SevenNet-l3i5 (machine-learned potential) gives orthorhombic ordered Ge0.5Si0.5N (Ima2, No. 46) (at 2.5 GPa) a V/N of 11.7 Å3/atom.

DFT (PBE) gives orthorhombic CaCdAsBr (Pmm2, No. 25) (at 1 GPa) a calculated VBM–CBM gap of 1.11 eV.

PBE+D3(BJ) gives monoclinic InSbTe3 (C2/m, No. 12) a V/N of 30.6 Å3/atom.

DFT (PBE) gives δ′-Ti2N (I41/amd) (-1.5% biaxial strain in the (001) plane) a calculated VBM–CBM gap of 0.00 eV.

DFT (LDA) predicts that trigonal In2GaN3 (P3m1, No. 156) (remark: doubtful: it includes the strain energy of another functional's geometry) has an E_form of -0.29 eV per atom.

EAM (force field) predicts that monoclinic Au7Cu3 (C2, No. 5) (-1.5% biaxial strain in the (100) plane) has a V/N of 14.8 Å3/atom.

DFT (PBE) predicts that trigonal Hf2NbN3 (P-3m1, No. 164) has a V/N of 11.4 Å3/atom.

DFT (r2SCAN) gives B19 MoIr a maximum distance from Mo to its first-shell neighbors of 2.800 Å.

PET-MAD-S 1.6 (machine-learned potential) gives monoclinic HfZr5N6 (C2/m, No. 12) (+0.5% uniaxial strain along [001]) a V/N of 12.1 Å3/atom.

GW (G₀W₀@PBE) gives ZnHgSSe (P3m1) a calculated VBM–CBM gap of 0.80 eV.

Stillinger-Weber (force field) gives orthorhombic ordered Zn0.5Cd0.5S0.25Se0.25Te0.5 (Pmm2, No. 25) a V/N of 27.2 Å3/atom.

TPSS predicts that breithauptite (nickel antimonide) (started as P63/mmc) has a density of states N(E) averaged over approximately EF ± 0.2 eV of 0.500 states/eV per atom and a ⟨vF⟩ of 6.207 10⁵ m/s.